Computed values

With mBEEF, we obtain for a Cr dopant on a vanadium site in TiVO4 in Pca2_1 (dopant: Cr, 25%) a net spin moment of the cell of 5 μB and a largest spin moment on one atom of 2.844 μB.